Computed values

crystal & space group & method & calculated min. direct gap [eV] \\
\hline
F5GaSn & Immm & hybrid DFT (HSE06) & 5.325 \\